DFT results

WC run on Sn₂Ag [Fm3̄m, no. 225], (111) plane strained biaxially by +0.8% finished: computed bandgap = 0.00 eV
B3PW91 run on ordered Cd₀.₂₅Zn₀.₂₅Hg₀.₅S₀.₂₅Te₀.₇₅ [Amm2, no. 38], (001) plane strained biaxially by -2.4% finished: computed bandgap = 0.97 eV
HSE06 run on InWO₄ [Cmmm, no. 65], +3% biaxial strain in (001), no Poisson relaxation finished: computed bandgap = 0.00 eV
SCAN+rVV10 run on ordered Mg₂Ta₀.₅Nb₀.₅N₃ [Cm, no. 8], pressurized to 2.5 GPa finished: computed bandgap = 2.07 eV
r2SCAN+SOC run on c-BAs finished: computed bandgap = 1.31 eV [experiment: band gap = 1.82 eV (zincblende)]
TASK run on WPt5 [R32] finished: computed bandgap = 0.00 eV
HSE03 run on Fe₂MnGe₃ [Cmmm, no. 65] finished: computed bandgap = 0.00 eV
OFR2 run on PdTa₅ [Cmmm, no. 65] finished: computed bandgap = 0.00 eV
HSE06+D3(BJ) run on Bi3AsTe6 [R3m] finished: computed bandgap = 0.61 eV
r2SCAN run on FeInCu₂Se₄ [I4̄2m, no. 121] finished: computed bandgap = 0.00 eV
HSE06 run on chalcopyrite AlAgTe₂ finished: computed bandgap = 2.06 eV [experiment: band gap = 2.2 eV (chalcopyrite)]
GW (G0W0@HSE06) run on PbZnF₆ [R3̄, no. 148] finished: computed bandgap = 4.15 eV
r2SCAN-L run on B2 NiMn [Pm-3m], +4.5% uniaxial strain along [111] finished: computed bandgap = 0.00 eV [experiment: unstrained NiMn (L1_0, P4/mmm): band gap = 0 eV (a metal, no gap)]
optB88-vdW run on MoNbN [P31m, no. 157] finished: computed bandgap = 0.00 eV
PBEsol+DMFT run on LiLuNiSn [F-43m] finished: computed bandgap = 0.36 eV
PBEsol run on MoW₂Nb [Fm3̄m, no. 225] finished: computed bandgap = 0.00 eV
WC run on TaMg₂O₃ [C2/m, no. 12] finished: computed bandgap = 0.00 eV
rev-vdW-DF2 run on double perovskite TaLa₂NaO₆, +1% axial strain in the [100] direction finished: computed bandgap = 4.15 eV
HSE06 run on Ba₃Sb₂O₈ [R3̄m, no. 166] finished: computed bandgap = 4.67 eV
DD-r2SCANH run on MgZnS2 [P-4m2], +1% biaxial strain in the (001) plane finished: computed bandgap = 4.42 eV
HSE12s run on NiPdZn2As2 [P-4m2] finished: computed bandgap = 0.00 eV
HSE06 run on MgB₂SeS₃ [Cm, no. 8], +2.25% biaxial strain in (100), no Poisson relaxation finished: computed bandgap = 2.83 eV
r2SCAN run on InPdCuY [F4̄3m, no. 216], same cell size and shape as YPtPdIn finished: computed bandgap = 0.00 eV
vdW-DF-cx run on Zr₂S [P3̄m1, no. 164] finished: computed bandgap = 0.00 eV